Simulation summary

ScInO in R-3m by r²SCAN => E_form of the lowest-energy stoichiometric antisite pair 2.90 eV
Tl4Zn3F10 in I4/mmm by r2SCAN+rVV10 => calculated density 7.92 g/cm^3, energy relative to the most stable decomposition products 0 meV per atom, crystal binding energy relative to isolated atoms 3.69 eV atom⁻¹
Zr2Se2S(001) surface in C2/m by r²SCAN => E_vac − EF 3.34 eV
Rb3LiNb4(PO4)8 in P1 by HSE06 => net magnetization 0.00 μB per atom